Computed values

## Si(100)-(2×1), with one H on each dimer atom, then modified (H replaced by F: 1.7 per nm²), recoil ejection of SiF from the surface, kick along the outward normal to the group SiF as a whole, which has 3 Si-Si bonds to the surface and whose Si lies 1.51 Å below the highest atom, 1.18 nm² cell at 0 K, one trajectory after a recoil of 8.683 eV
r2SCAN molecular dynamics results
vertical displacement of SiF at 8.8 fs: 0.51 Å
vertical displacement of SiF at 19.3 fs: 1.06 Å
vertical displacement of SiF at 29.8 fs: 1.50 Å
vertical displacement of SiF at 44.8 fs: 2.03 Å
vertical displacement of SiF at 61.3 fs: 2.54 Å
vertical displacement of SiF at 79.3 fs: 3.02 Å